DFT results

crystal	symmetry	case	functional	remark	result
Y6MoO12	R-3	holes	r²SCAN with spin–orbit coupling	-	S (300 K, doping 1e+18 cm⁻³) 768 μV K⁻¹; S (300 K, doping 1e+19 cm⁻³) 569 μV K⁻¹; S (300 K, doping 1e+20 cm⁻³) 372 μV K⁻¹; S (300 K, doping 1e+21 cm⁻³) 178 μV K⁻¹
InV3O9	C2/c	holes	r²SCAN with spin–orbit coupling	The holes are so heavy that they may hop rather than move in bands, which the calculation assumes	S (600 K, doping 1e+18 cm⁻³) 806 μV K⁻¹; S (600 K, doping 1e+19 cm⁻³) 608 μV K⁻¹; S (600 K, doping 1e+20 cm⁻³) 409 μV K⁻¹; S (600 K, doping 1e+21 cm⁻³) 213 μV K⁻¹
Ga2Al2Sb2O9	Pbam	-	HSE06	-	high-frequency relative permittivity 3.80; index of refraction (n) 1.95; Δn 0.058; normal-incidence reflectivity from ε_∞ 0.104; clamped-ion polarisability 21.0 Å³ per formula unit
CsCr(CO3)2	R-3	-	r²SCAN+U	-	highest phonon frequency ω_max 1545 cm^-1; highest LO phonon frequency at Γ 1527 cm^-1; first moment of the normalized phonon density of states 557 cm^-1; Debye characteristic temperature from the first moment of the phonon spectrum 1068 K; max. phononic bandgap width 265 cm^-1; ZPVE 103.5 meV/atom